tetragonal (P42/nmc) phase of HfO2 doped with Gd on 6.25% of cation sites, with 1.56% of the O sites vacant for charge compensation, film constrained in plane to the (001) net of the polar phase, biaxially strained by -3%, own lowest-energy orientation, alloy modeled by one Hf30Gd2O63 SQS by r²SCAN+rVV10 (remark: not checked against measurements) => shortest pseudocubic lattice parameter 4.885 Å, middle pseudocubic lattice parameter 5.093 Å, longest pseudocubic lattice parameter 5.214 Å
Gd-doped antipolar orthorhombic Pbca Hf0.5Zr0.5O2 with 6.25% Gd on the cation sites and 1.56% charge-compensating O vacancies on the O sites, film constrained in plane to the (111) net of the polar phase, biaxially strained by +2%, own lowest-energy orientation, alloy modeled by one Hf15Zr15Gd2O63 SQS by DFT (r2SCAN) (remark: not checked against measurements) => shortest pseudocubic lattice parameter 5.098 Å, middle pseudocubic lattice parameter 5.150 Å, longest pseudocubic lattice parameter 5.305 Å
tetragonal (P42/nmc) phase of ZrO2 doped with Y on 6.25% of cation sites, with 1.56% of the O sites vacant for charge compensation, film constrained in plane to the (001) net of the polar phase, biaxially strained by -2%, own lowest-energy orientation, alloy modeled by one Zr30Y2O63 SQS by DFT (r2SCAN) (remark: not checked against measurements) => shortest pseudocubic lattice parameter 4.986 Å, middle pseudocubic lattice parameter 5.151 Å, longest pseudocubic lattice parameter 5.190 Å
P42/nmc Hf0.5Zr0.5O2 containing 12.5 cation% La, 6.25 cation% Ce and compensating vacancies on 3.12% of O sites, relaxed lattice parameters and positions (zero stress), one Hf13Zr13La4Ce2O62 SQS, no configurational averaging by r²SCAN+rVV10 (remark: not checked against measurements; the tetragonal cell is distorted, and is tetragonal only on average) => shortest pseudocubic lattice parameter 5.176 Å, middle pseudocubic lattice parameter 5.181 Å, longest pseudocubic lattice parameter 5.218 Å
Co-doped antipolar orthorhombic Pbca HfO2 with 3.12% Co on the cation sites and 1.56% charge-compensating O vacancies on the O sites, relaxed lattice parameters and positions (zero stress), one Hf31CoO63 SQS, no configurational averaging by DFT (PBEsol) (remark: not checked against measurements) => shortest pseudocubic lattice parameter 4.987 Å, middle pseudocubic lattice parameter 5.054 Å, longest pseudocubic lattice parameter 5.212 Å
monoclinic (P21/c) ZrO2 with La on 12.5% of the cation sites and Ta on 12.5% of the cation sites, stress-free, one quasi-random Zr24La4Ta4O64 cell by DFT (PBEsol) (remark: not checked against measurements) => shortest pseudocubic lattice parameter 5.174 Å, middle pseudocubic lattice parameter 5.278 Å, longest pseudocubic lattice parameter 5.315 Å
polar Pca2₁ ZrO2 containing Ba on 3.12% of cation sites together with compensating O-site vacancies on 1.56% of O sites, film constrained in plane to the (001) net of the polar phase, biaxially strained by +3%, own lowest-energy orientation, alloy modeled by one Zr31BaO63 SQS by DFT (LDA) (remark: not checked against measurements) => shortest pseudocubic lattice parameter 4.918 Å, middle pseudocubic lattice parameter 5.168 Å, longest pseudocubic lattice parameter 5.389 Å
polar Pca2₁ HfO2 containing Ca on 3.12% of cation sites together with compensating O-site vacancies on 1.56% of O sites, film constrained in plane to the (001) net of the polar phase, biaxially strained by 0%, own lowest-energy orientation, alloy modeled by one Hf31CaO63 SQS by DFT (LDA) (remark: not checked against measurements) => shortest pseudocubic lattice parameter 4.981 Å, middle pseudocubic lattice parameter 5.017 Å, longest pseudocubic lattice parameter 5.185 Å
tetragonal (P42/nmc) Hf0.5Zr0.5O2 with Si on 6.25% of the cation sites, clamped to the polar phase's (111) plane at 0% biaxial strain, in its own lowest orientation, one quasi-random Hf15Zr15Si2O64 cell by DFT (LDA) (remark: not checked against measurements; the tetragonal cell is distorted, and is tetragonal only on average) => shortest pseudocubic lattice parameter 4.997 Å, middle pseudocubic lattice parameter 5.022 Å, longest pseudocubic lattice parameter 5.173 Å
antipolar orthorhombic (Pbca) HfO2 with Ga on 12.5% of the cation sites and Nb on 12.5% of the cation sites, stress-free, one quasi-random Hf24Ga4Nb4O64 cell by DFT (PBEsol) (remark: not checked against measurements) => shortest pseudocubic lattice parameter 4.945 Å, middle pseudocubic lattice parameter 5.011 Å, longest pseudocubic lattice parameter 5.171 Å
(Al, Nb)-codoped t-HfO2 (P42/nmc) with dopants on 6.25% and 6.25% of cation sites, respectively, film constrained in plane to the (001) net of the polar phase, biaxially strained by -2%, own lowest-energy orientation, alloy modeled by one Hf28Al2Nb2O64 SQS by r²SCAN+rVV10 (remark: not checked against measurements; the tetragonal cell is distorted, and is tetragonal only on average) => shortest pseudocubic lattice parameter 4.879 Å, middle pseudocubic lattice parameter 5.130 Å, longest pseudocubic lattice parameter 5.260 Å
antipolar orthorhombic (Pbca) ZrO2 with Ga on 12.5% of the cation sites and F on 6.25% of the anion sites, stress-free, one quasi-random Zr28Ga4O60F4 cell by DFT (LDA) (remark: not checked against measurements) => shortest pseudocubic lattice parameter 4.974 Å, middle pseudocubic lattice parameter 5.025 Å, longest pseudocubic lattice parameter 5.193 Å
(La, Ta)-codoped t-HfO2 (P42/nmc) with dopants on 12.5% and 12.5% of cation sites, respectively, relaxed lattice parameters and positions (zero stress), one Hf24La4Ta4O64 SQS, no configurational averaging by hybrid DFT (HSE06) (remark: not checked against measurements; the tetragonal cell is distorted, and is tetragonal only on average) => shortest pseudocubic lattice parameter 5.129 Å, middle pseudocubic lattice parameter 5.156 Å, longest pseudocubic lattice parameter 5.284 Å
O-deficient, Ca-doped monoclinic ZrO2 (P21/c), 3.12% of cation sites holding Ca and 1.56% of O sites empty for charge neutrality, film constrained in plane to the (111) net of the polar phase, biaxially strained by +3%, own lowest-energy orientation, alloy modeled by one Zr31CaO63 SQS by r²SCAN+rVV10 (remark: not checked against measurements) => shortest pseudocubic lattice parameter 5.008 Å, middle pseudocubic lattice parameter 5.172 Å, longest pseudocubic lattice parameter 5.368 Å
tetragonal (P42/nmc) ZrO2 with Al on 6.25% of the cation sites, Ga on 6.25% of the cation sites and compensating vacancies on 3.12% of the O sites, stress-free, one quasi-random Zr28Al2Ga2O62 cell by DFT (r2SCAN) (remark: not checked against measurements; the tetragonal cell is distorted, and is tetragonal only on average) => shortest pseudocubic lattice parameter 5.062 Å, middle pseudocubic lattice parameter 5.085 Å, longest pseudocubic lattice parameter 5.196 Å
O-deficient Si-doped monoclinic HfO2 (P21/c), 3.12% of cations replaced by Si and 3.12% of O sites vacant without charge compensation, relaxed lattice parameters and positions (zero stress), one Hf31SiO62 SQS, no configurational averaging by r²SCAN+rVV10 (remark: not checked against measurements) => shortest pseudocubic lattice parameter 5.107 Å, middle pseudocubic lattice parameter 5.152 Å, longest pseudocubic lattice parameter 5.280 Å
monoclinic HfO2, space group P21/c, with Ti substituted on 6.25% of the cation sublattice, film constrained in plane to the (111) net of the polar phase, biaxially strained by -1%, own lowest-energy orientation, alloy modeled by one Hf30Ti2O64 SQS by DFT (LDA) (remark: not checked against measurements; the monoclinic phase is strongly distorted) => shortest pseudocubic lattice parameter 4.979 Å, middle pseudocubic lattice parameter 5.092 Å, longest pseudocubic lattice parameter 5.301 Å
O-deficient, Sc-doped monoclinic Hf0.5Zr0.5O2 (P21/c), 6.25% of cation sites holding Sc and 1.56% of O sites empty for charge neutrality, relaxed lattice parameters and positions (zero stress), one Hf15Zr15Sc2O63 SQS, no configurational averaging by DFT (r2SCAN) (remark: not checked against measurements) => shortest pseudocubic lattice parameter 5.140 Å, middle pseudocubic lattice parameter 5.192 Å, longest pseudocubic lattice parameter 5.312 Å
O-deficient, Ca-doped monoclinic ZrO2 (P21/c), 6.25% of cation sites holding Ca and 3.12% of O sites empty for charge neutrality, film constrained in plane to the (111) net of the polar phase, biaxially strained by +2%, own lowest-energy orientation, alloy modeled by one Zr30Ca2O62 SQS by DFT (r2SCAN) (remark: not checked against measurements) => shortest pseudocubic lattice parameter 5.027 Å, middle pseudocubic lattice parameter 5.174 Å, longest pseudocubic lattice parameter 5.347 Å
antipolar orthorhombic (Pbca) ZrO2 with Ge on 6.25% of the cation sites, clamped to the polar phase's (001) plane at -2% biaxial strain, in its own lowest orientation, one quasi-random Zr30Ge2O64 cell by DFT (PBEsol) (remark: not checked against measurements) => shortest pseudocubic lattice parameter 4.932 Å, middle pseudocubic lattice parameter 5.106 Å, longest pseudocubic lattice parameter 5.173 Å
Fe-doped antipolar orthorhombic Pbca HfO2 with 18.8% Fe on the cation sites and 4.69% charge-compensating O vacancies on the O sites, relaxed lattice parameters and positions (zero stress), one Hf26Fe6O61 SQS, no configurational averaging by DFT (PBEsol) (remark: not checked against measurements) => shortest pseudocubic lattice parameter 4.975 Å, middle pseudocubic lattice parameter 5.036 Å, longest pseudocubic lattice parameter 5.185 Å
tantalum-doped tetragonal HfO2 (P42/nmc), 12.5% of cation sites occupied by Ta, with compensating vacancies on 3.12% of cation sites, relaxed lattice parameters and positions (zero stress), one Hf27Ta4O64 SQS, no configurational averaging by DFT (r2SCAN) (remark: not checked against measurements; the tetragonal cell is distorted, and is tetragonal only on average) => shortest pseudocubic lattice parameter 5.048 Å, middle pseudocubic lattice parameter 5.065 Å, longest pseudocubic lattice parameter 5.214 Å
O-deficient, Ba-doped monoclinic HfO2 (P21/c), 3.12% of cation sites holding Ba and 1.56% of O sites empty for charge neutrality, film constrained in plane to the (111) net of the polar phase, biaxially strained by -1%, own lowest-energy orientation, alloy modeled by one Hf31BaO63 SQS by DFT (r2SCAN) (remark: not checked against measurements) => shortest pseudocubic lattice parameter 5.075 Å, middle pseudocubic lattice parameter 5.161 Å, longest pseudocubic lattice parameter 5.403 Å
tetragonal HfO2:Ce (P42/nmc, Ce at 37.5% of cations), relaxed lattice parameters and positions (zero stress), one Hf20Ce12O64 SQS, no configurational averaging by DFT (LDA) (remark: the tetragonal cell is distorted, and is tetragonal only on average) => shortest pseudocubic lattice parameter 5.144 Å, middle pseudocubic lattice parameter 5.168 Å, longest pseudocubic lattice parameter 5.226 Å
tetragonal (P42/nmc) phase of ZrO2 doped with Sr on 3.12% of cation sites, with 1.56% of the O sites vacant for charge compensation, relaxed lattice parameters and positions (zero stress), one Zr31SrO63 SQS, no configurational averaging by r²SCAN+rVV10 (remark: not checked against measurements) => shortest pseudocubic lattice parameter 5.100 Å, middle pseudocubic lattice parameter 5.100 Å, longest pseudocubic lattice parameter 5.200 Å
P42/nmc-phase Hf0.5Zr0.5O2 with 6.25% Y cation substitution, charge-compensated by vacancies on 1.56% of O sites, plus uncompensated vacancies on another 3.12% of O sites, relaxed lattice parameters and positions (zero stress), one Hf15Zr15Y2O61 SQS, no configurational averaging by DFT (PBEsol) (remark: not checked against measurements) => shortest pseudocubic lattice parameter 5.072 Å, middle pseudocubic lattice parameter 5.074 Å, longest pseudocubic lattice parameter 5.147 Å
monoclinic (P21/c) Hf0.5Zr0.5O2 with Ge on 6.25% of the cation sites, clamped to the polar phase's (001) plane at -1% biaxial strain, in its own lowest orientation, one quasi-random Hf15Zr15Ge2O64 cell by DFT (PBEsol) (remark: not checked against measurements) => shortest pseudocubic lattice parameter 4.964 Å, middle pseudocubic lattice parameter 5.214 Å, longest pseudocubic lattice parameter 5.302 Å
O-deficient, Dy-doped monoclinic ZrO2 (P21/c), 12.5% of cation sites holding Dy and 3.12% of O sites empty for charge neutrality, relaxed lattice parameters and positions (zero stress), one Zr28Dy4O62 SQS, no configurational averaging by r²SCAN+rVV10 (remark: not checked against measurements) => shortest pseudocubic lattice parameter 5.179 Å, middle pseudocubic lattice parameter 5.242 Å, longest pseudocubic lattice parameter 5.330 Å
tetragonal ZrO2:Ti (P42/nmc, Ti at 12.5% of cations), relaxed lattice parameters and positions (zero stress), one Zr28Ti4O64 SQS, no configurational averaging by hybrid DFT (HSE06) (remark: not checked against measurements; the tetragonal cell is distorted, and is tetragonal only on average) => shortest pseudocubic lattice parameter 5.048 Å, middle pseudocubic lattice parameter 5.060 Å, longest pseudocubic lattice parameter 5.248 Å
(Si, Ce)-codoped t-ZrO2 (P42/nmc) with dopants on 6.25% and 6.25% of cation sites, respectively, relaxed lattice parameters and positions (zero stress), one Zr28Si2Ce2O64 SQS, no configurational averaging by DFT (LDA) (remark: not checked against measurements) => shortest pseudocubic lattice parameter 5.050 Å, middle pseudocubic lattice parameter 5.074 Å, longest pseudocubic lattice parameter 5.075 Å
P21/c ZrO2 co-doped with 12.5% Y and 6.25% Ti on the cation sublattice, charge-compensated by vacancies on 3.12% of O sites, relaxed lattice parameters and positions (zero stress), one Zr26Y4Ti2O62 SQS, no configurational averaging by DFT (r2SCAN) (remark: not checked against measurements) => shortest pseudocubic lattice parameter 5.194 Å, middle pseudocubic lattice parameter 5.243 Å, longest pseudocubic lattice parameter 5.325 Å
non-polar Pbcn phase of Hf0.5Zr0.5O2 with 3.12% of the cations replaced by Co and 1.56% of the O sites vacant for charge compensation, relaxed lattice parameters and positions (zero stress), one Zr16Hf15CoO63 SQS, no configurational averaging by r²SCAN+rVV10 (remark: not checked against measurements) => shortest pseudocubic lattice parameter 4.968 Å, middle pseudocubic lattice parameter 5.193 Å, longest pseudocubic lattice parameter 5.644 Å